Computed values

r2SCAN+rVV10 predicts that Sr3SnO5 (I4/mcm) has a bulk elastic modulus of 79 GPa.

DFT-r2SCAN gives Li4Zr3S8 (R-3m) a bulk elastic modulus of 50 GPa.

DFT-r2SCAN predicts that α-LiGaO2 (R-3m) has a bulk elastic modulus of 141 GPa.

r2SCAN+rVV10 predicts that rhombohedral Sc8HfN6 (R-3, #148) has a bulk elastic modulus of 138 GPa.